Calculated properties

With r²SCAN+U, we obtain for CuP2O6 in C2/c a mean field temperature of 3.3 K, a Curie Weiss temperature of -3.0 K, a magnon bandwidth of 1.8 meV, a fastest magnon speed of 1.2 km/s and a slowest magnon speed of 0.05 km/s.
Calculations on PuGa2 in P6/mmm with r2SCAN meta-GGA yield an electrons per atom (filled shells, Ga 4p) of 2.1 and a band centre from the Fermi level (filled shells, Ga 4p) of -2.52 eV.
With r2SCAN meta-GGA, we obtain for Rh2CuZn8 in Immm a states at the Fermi level per eV per atom of its element (Rh 4d) of 0.46, a states at the Fermi level per eV per atom of its element (Cu 3d) of 0.063 and a states at the Fermi level per eV per atom of its element (Zn 3d) of 0.009.
Calculations on C9H3Cl4NO2 in P212121 with r²SCAN+rVV10 yield a calculated least direct gap of 2.62 eV.
With r2SCAN meta-GGA, we obtain for Cr4AlC2P in P-6m2 an energy of formation of -0.15 eV per atom.
Calculations on Ti5TaRh2 in I4/mmm with r2SCAN meta-GGA yield a plasma frequency of 3.52 eV, a rms Fermi velocity of 3.06 ×10⁵ m/s, a resistivity times mean free path of 13.9 ×10⁻¹⁶ Ω m², a lowest plasma frequency of 3.21 eV, a highest plasma frequency of 4.05 eV and a resistivity times mean free path along best axis of 10.1 ×10⁻¹⁶ Ω m².
Calculations on Cs2YCd3F12 in R-3m with r2SCAN meta-GGA yield an interband ε2 (0.5 eV) of 6.8, an interband ε2 (0.75 eV) of 0.11, an interband ε2 (1 eV) of 0.13, an interband ε2 (1.25 eV) of 0.48, an interband ε2 (1.5 eV) of 0.55 and an interband ε2 (2 eV) of 0.53.
With r2SCAN meta-GGA, we obtain for TaZn2 in P63/mmc a mean Bader basin volume (Ta) of 17.1 Å³ and a mean Bader basin volume (Zn) of 13.3 Å³.
With r2SCAN meta-GGA, we obtain for Fe4Rh in I4/m a log moment slope with log volume of 0.48 and a hydrostatic bulk modulus of 191 GPa.
With r²SCAN+rVV10, we obtain for La6P3SeS2 in C2/m a field gradient Vzz (Se) of -1.34 ×10²¹ V/m², a field gradient's asymmetry (Se) of 0.41, a field gradient Vzz (S) of -0.50 ×10²¹ V/m², a field gradient's asymmetry (S) of 0.20, a quadrupole coupling size (S) of 0.841 MHz and a highest NQR line (S) of 0.423 MHz.
With r²SCAN+U, we obtain for BaMn3(P2O7)2 in P21/c a bulk modulus of 85 GPa.
With r2SCAN meta-GGA, we obtain for ZrFe2Pd8 in C2/m a mean Bader basin volume (Zr) of 12.3 Å³, a mean Bader basin volume (Fe) of 10.8 Å³ and a mean Bader basin volume (Pd) of 16.4 Å³.
With r2SCAN meta-GGA, we obtain for MgZr5In3 in P63/mcm an energy of formation of -0.33 eV per atom.
With r2SCAN meta-GGA, we obtain for BiInF4 in I41/amd an energy above hull of 205 meV/atom, a cohesive energy of 3.61 eV/atom, a density of 6.43 g/cm³ and a formation energy with spin-orbit coupling of -2.140 eV/atom.
With r2SCAN meta-GGA, we obtain for TaRuCu2 in I4/mmm an absorption of a small sphere in water (400 to 700 nm) of 7.2 μm²/μm³ and an absorption of a small sphere in water (700 to 1350 nm) of 3.4 μm²/μm³.
With r²SCAN+rVV10, we obtain for PtN2S2 in C2/m (remark: elastically unstable) a density of 4.81 g/cm³.
With r²SCAN+rVV10, we obtain for SrSnSb in Cmcm a colour CIELAB (L*) of 68, a colour CIELAB (a*) of -3, a colour CIELAB (b*) of -9 and a colour CIELAB (C*) of 10.
With r2SCAN meta-GGA, we obtain for VCu2 in I4/mmm a field gradient Vzz (V) of 1.17 ×10²¹ V/m², a field gradient's asymmetry (V) of 0.16, a quadrupole coupling size (V) of 1.47 MHz, a highest NQR line (V) of 0.313 MHz, a field gradient Vzz (Cu) of -0.27 ×10²¹ V/m² and a field gradient's asymmetry (Cu) of 0.02.
Calculations on Zr2Pt3Si4 in Cmce with r2SCAN meta-GGA yield a resistivity times mean free path along worst axis of 64.8 ×10⁻¹⁶ Ω m².
Calculations on Gd2GePo in R-3m with r²SCAN+rVV10 yield a states at Fermi level with spin-orbit coupling of 0.13 per eV per atom.
Calculations on Mg5GaSn4 in P4/mmm with r2SCAN meta-GGA yield a mean Bader charge (Mg) of 1.48 e, a mean Bader charge (Ga) of -1.72 e and a mean Bader charge (Sn) of -1.42 e.
Calculations on Pt3AuAs8 in R-3 with r2SCAN meta-GGA yield a nearest neighbours (As–As) of 2.43 Å, a nearest neighbours (Pt–As) of 2.51 Å and a nearest neighbours (Au–As) of 2.59 Å.
With HSE06 hybrid DFT, we obtain for CsHfON in Pca21 a calculated least direct gap of 4.34 eV, a calculated band gap with spin-orbit coupling of 4.34 eV and a calculated least direct gap with spin-orbit coupling of 4.34 eV.
With r2SCAN meta-GGA, we obtain for CaLaNiCu in Amm2 a states at the Fermi level per eV per atom of its element (Ca 3d) of 0.48, a states at the Fermi level per eV per atom of its element (La 5d) of 1.20, a states at the Fermi level per eV per atom of its element (La 4f) of 0.10, a states at the Fermi level per eV per atom of its element (Ni 3d) of 0.36 and a states at the Fermi level per eV per atom of its element (Cu 3d) of 0.073.